Compound & Space group & Method & Remark & Maximum zone-center phonon frequency (no LO-TO splitting) [cm-1] \\
\hline
orthorhombic MgSnO$_3$ & Cmcm, No. 63 & r²SCAN & without LO-TO splitting & 683 \\
tetragonal MoRu$_2$Si & P4/mmm, No. 123 & r²SCAN & without LO-TO splitting & 360 \\